Calculated properties

At the rSCAN level, FeNiSe (P-3m1) (remark: doubtful: it includes the strain energy of another functional's geometry) shows an enthalpy of formation of -0.17 eV/atom.